{"compound": "transition state of the gas-phase reaction Ru(cyclo[CHCHCHCHN])(EtCp) + Si(NH2)4 → Ru(cyclo[CHCHCHCHN])(NHSi(NH2)3) + EtCpH", "system": "singlet path; second reactant: a molecular model of an amino group; surface modeled: silicon nitride; EtCpH: 1-ethylcyclopentadiene", "method": "ωB97X-D3(BJ)", "remark": "another of the model's groups binds in the highest saddle, which may lie too low", "imaginary frequency magnitude [cm^-1]": 1277, "d(Ru–N) of the additional bond between the reactants [Å]": 2.18, "Mayer bond order (MBO) of the additional Ru–N bond linking the reactants": 0.42, "overall charge on the first reactant's atoms by Hirshfeld (stockholder) partitioning [e]": -0.04}
{"compound": "the transition state of the gas-phase protolysis Co(EtCp)2 + HI → Co(EtCp)I + EtCpH", "system": "doublet path, step 2 of 2; EtCpH: 1-ethylcyclopentadiene", "method": "ωB97X-D3(BJ)", "imaginary frequency magnitude [cm^-1]": 54, "overall charge on the first reactant's atoms by Hirshfeld (stockholder) partitioning [e]": 0.54, "α minus β electron population on the first reactant's atoms": 0.96}